Calculated properties

Q: What does MACE-MPA-0+D3(BJ) (machine-learned potential) give for KCaSbI<sub>6</sub> (#149)?
A: The bulk modulus is 14 GPa.

Q: What does MACE-MPA-0 (machine-learned potential) give for HfMoZr4N6 (Pm)?
A: The bulk modulus is 254 GPa.

Q: What does PET-OMat-S (machine-learned potential) give for Co<sub>7</sub>Cu (#166)?
A: The bulk modulus is 175 GPa.

Task: estimate the EAM (force field) result for Ag<sub>2</sub>Cu<sub>5</sub> (#139).
Answer: bulk modulus 138 GPa

Q: What does PBEsol give for CaIn<sub>3</sub>Bi<sub>2</sub> (#15)?
A: The bulk modulus is 40 GPa.

Q: What does PET-OMAD-S (machine-learned potential) give for IrGaAl<sub>4</sub> (#141)?
A: The bulk modulus is 92 GPa.

Q: What does PET-OMat-S (machine-learned potential) give for Ni<sub>8</sub>PdAuSn<sub>2</sub> (#2)?
A: The bulk modulus is 165 GPa.

Q: What does PET-OMat-S (machine-learned potential) give for Cu<sub>3</sub>AgCd<sub>2</sub>Sn<sub>2</sub>Se<sub>8</sub> (#5)?
A: The bulk modulus is 50 GPa.